Computed values

Q: What does LAK on r2SCAN geometries give for an In atom (bonded to 5 O; 2.63 Å from the defect) at an O vacancy (charge +2; the missing O was bonded to 2 In and 1 Ga; nearest metals In at 2.5 Å, Ga at 2.6 Å, In at 2.6 Å, In at 3.2 Å and In at 3.5 Å) in amorphous indium gallium zinc oxide with an atomic ratio of In:Ga:Zn = 4:1:1 (remark: such values missed their lab check, which had only other elements; a learned potential made the glass)?
A: The ¹¹⁵In NMR quadrupolar coupling parameter C_Q is 215 MHz.

Q: What does DD-PBE0 on HSE06 geometries give for the Ga_{Si}–F_{i} complex in 4H-silicon carbide (4H polytype, charge -1, spin 1/2, on the hexagonal site of Si, about C1 symmetry, nucleus: C with 3 Si at 1.85 to 1.87 Å and 1 Ga at 1.93 Å, 3.45 Å from the atom with the most spin) (remark: this charge is never the stable one)?
A: The isotropic HFCC for ¹³C is 9.53 MHz, the axial component b of the carbon-13 hyperfine tensor (A∥ = a + 2b) is 5.20 MHz and the N↑ − N↓ in the atom's Voronoi cell is 0.047 electrons.

Q: What does RPBE//r2SCAN+rVV10 give for the etch step *Al + *OH + HF(g) + H2O(g) → *Al-F + H2O(g) + H2O(g) (HF turning OH into H2O, with H2O as the proton's relay) on α-Al2O3(0001) (hydroxylated, 15.3 μ-OH nm⁻²) (simulation cell with a 1.37 nm² cross-section parallel to the surface) (remark: not checked against measurements; a better way to the gas may need less; a surface atom is also pulled from its site)?
A: The energy required to desorb both product molecules into the gas phase is 0.60 eV.

Task: estimate the r2SCAN+rVV10 result for a gain peak (mostly the umbrella of CH3 bonded to N) in the infrared difference spectrum (after less before, reacting groups only, field normal to the surface, 20 cm-1 line width) of the step SiMe3(NMe2) → SiMe3* + NMe2* on bare InP(110) (1.5 nm² cell) (remark: not checked against measurements; the product may have lower forms).
Answer: integrated absorption intensity A gained per cell, as for one IR line of equal height 6.7 km/mol

Q: What does transition-state theory on RPBE with PBEsol's prefactor give for a lone Bi ad-atom on Rh(111) (remark: the same calculation in r2SCAN+rVV10 missed its lab check on barriers; only a scale, as the barrier is under 3 kT)?
A: The single-path hopping rate in the most favourable direction at 400 °C is 8.6e+10 s⁻¹.

Q: What does HISS give for the point defect Sr_{Hf} in o-hafnia (Pca2_1) (spin-polarized, total moment 1 μB at charge state +1 and 0 μB at charge state 0) (remark: the same atoms are lower as another defect; this method missed its lab check)?
A: The donor level (0/+) above E_v is 1.21 eV and the donor ionization energy (0/+) is 5.76 eV.

Task: estimate the r2SCAN+rVV10 result for Mg/La co-doped BaTiO3 perovskite (1 Mg replacing Ti and 2 La replacing Ba per 8 f.u.) (most stable configuration found, fully relaxed, monoclinic Cm, pseudocubic a ≤ b ≤ c) (remark: not checked against measurements; functionals disagree on whether it's polar; the cell is polar, so this may be a frozen ferroelectric's response; includes local shifts around the defects).
Answer: formal-charge ionic polarization 18.5 μC/cm²

Q: What does r2SCAN meta-GGA give for an In atom (bonded to 5 O; to 6 O without the defect; 2.23 Å from the defect) at an O vacancy (charge +2; the missing O was bonded to 2 In and 2 Ga; nearest metals In at 2.1 Å, Ga at 2.2 Å, In at 2.2 Å, Ga at 2.5 Å and Ga at 3.7 Å) in a-InGaO (In:Ga = 2:1) (remark: not checked against measurements; a learned potential made the glass; without the cell's charged background, about 0.2 eV higher per unit of positive charge; with the core hole its sign may differ)?
A: The In 1s binding energy shift in the initial-state approximation, relative to the In mean in the pristine film is 0.50 eV and the initial-state ΔBE(In 1s) vs. the same atom without the defect is 0.67 eV.

Task: estimate the optB88-vdW//rev-vdW-DF2 result for N2H4* → 2 NH2* on Cl-precovered Ru(0001) (5.9 Cl/nm²) (1.02 nm² cell) (remark: the same calculation in rev-vdW-DF2 missed its lab check on clean surfaces' barriers).
Answer: activation energy (E_a) relative to the adsorbed reactant state 0.46 eV, E_a of the reverse step, with the products adsorbed apart as the reference 1.58 eV and TS energy shift, covered minus clean surface, gas-referenced -0.03 eV

Q: What does HSE06 hybrid DFT give for migration of the Cr interstitial in cubic gallium arsenide (path: the lowest for long-range travel, charge +1)?
A: The migration barrier E_m is 0.48 eV.

Task: estimate the RPBE//rev-vdW-DF2 result for the reaction ZrCl4(g) + 13/6 [AlI3]2(g) + 13/2 H2(g) → ZrAl3(s) + 4/3 AlCl3(g) + 13 HI(g) (remark: this method missed its lab check, putting depositions too far uphill).
Answer: ΔE_elec of reaction 12.71 eV, reaction Gibbs energy at 200 °C with all gaseous species at partial pressures of 1 bar 8.97 eV, reaction Gibbs energy at 300 °C with all gaseous species at partial pressures of 1 bar 8.29 eV and reaction Gibbs energy at 400 °C with all gaseous species at partial pressures of 1 bar 7.62 eV

Task: estimate the GGA-PBEsol result for the band of the Si-O stretch of OH bonded to Hf and Si (mixed with the torsion of OH bonded to Si; 2 modes per cell) at the reacting site after the step O-HfCl3* + H2O → O-HfCl2(OH)* + HCl (earlier: HfCl4 binds at O-H and loses Cl as HCl) on (101) surface of α-cristobalite SiO2 with 4.9 Q³ silanols/nm² (cell covering 1.6 square nanometres) (remark: such values missed their lab check in r2SCAN+rVV10; the product may have lower forms).
Answer: ω_harm (intensity-weighted mean) 828 cm-1

Task: estimate the r2SCAN meta-GGA result for V (Im-3m) (in tension along [100], other stresses relaxed) (remark: past the first instability in r2SCAN).
Answer: minimum V–V distance at maximum stress among atoms that are neighbors in the unstrained crystal 2.66 Å and longest V–V bond length at peak stress (bonds as defined in the unstrained crystal) 3.50 Å

Q: What does r2SCAN on r2SCAN+rVV10 geometries give for an O atom (in C5HF6O2; bonded to C, and to 3 Ta of the surface; one of 2 alike) of reacted hexafluoroacetylacetone (enol) (split into C5HF6O2 (on Ta) and H (on Ta)) on bare θ-TaN(0001), ending in Ta (surface concentration Γ = 1.12 nm⁻²) (remark: the surface is metastable, as it has a lower form; other products may be lower)?
A: The O Bader charge (ground state) is -1.18 e, the net Bader charge of the core-ionized oxygen atom, core-hole charge included is -0.75 e and the adsorbate Bader electron gain in the core-hole state (overstates charge transfer) is 0.62.

Q: What does r2SCAN+rVV10 give for a Ge dangling bond (backed by three Si) near the interface of SiO2 on relaxed Si0.75Ge0.25(001) (0.5 Å into the Si0.75Ge0.25 from interface 2, total charge 0, reaction: Ge• + H2O → Ge-OH + H) (remark: one path at one site in one model; the released atom ends up bonded, not free; an end point may not be fully relaxed; not checked against measurements)?
A: The energy of the initial state with respect to the neutral dangling bond plus free H2O is -0.43 eV and the apparent activation energy relative to the separated neutral dangling bond and gas-phase H2O is 1.35 eV.

Task: estimate the harmonic transition-state theory on r2SCAN+rVV10//rev-vdW-DF2 result for the reaction Ir(MeCp)(cod)* → Ir(cod)* + (MeCp)* on Ir(211) precovered with 5.5 H per nm² (1.82 nm² cell, cod: 1,5-cyclooctadiene) (remark: the same calculation in rev-vdW-DF2 missed its lab check on clean surfaces' barriers; an adsorbate's ring lies on the surface, and has nearly left its metal; may be too fast, as any rise to the separated fragments isn't counted).
Answer: log₁₀ of the forward rate constant k_f (s⁻¹) at 200 °C 12.4, log₁₀ of the forward rate constant k_f (s⁻¹) at 300 °C 12.4 and log₁₀ of the forward rate constant k_f (s⁻¹) at 400 °C 12.4